Calculated properties

According to PBE+SOC, a sheet of WMoTe4 has an electron affinity of 3.73 eV.
At the HSEsol level, a sheet of BiSbSeTe2 (+4% equibiaxial in-plane strain) (remark: doubtful) shows an electron affinity of 5.26 eV.
According to r2SCAN+rVV10, a sheet of Sc2Ge2Se5 has an electron affinity of 4.77 eV.
According to DFT (r2SCAN), a sheet of HgPSe2S has an electron affinity of 4.17 eV.
According to DFT-LDA, a sheet of MoTe2 has an electron affinity of 3.90 eV.
At the optB88-vdW level, a sheet of germanium selenide (GeSe) (uniaxial strain ε_yy = -0.8%, y in-plane and ⊥ shortest lattice vector) (remark: doubtful) shows an electron affinity of 4.04 eV.
According to HSE06@PBE, a sheet of WSSe has an electron affinity of 3.44 eV.
According to hybrid DFT (HSE06), a sheet of hafnium diselenide (HfSe2) has an electron affinity of 4.77 eV.
At the DFT (PBEsol) level, a sheet of SnSiSSe3 (on the lattice of SnGeSSe3) (remark: doubtful) shows an electron affinity of 5.58 eV.
At the PBEsol+SOC level, a sheet of tungsten disulfide (WS2) shows an electron affinity of 3.84 eV.
According to DFT (PBEsol), a sheet of HfSSe has an electron affinity of 5.09 eV.
According to DFT (PBEsol), a sheet of HfZrS2Se2 has an electron affinity of 5.30 eV.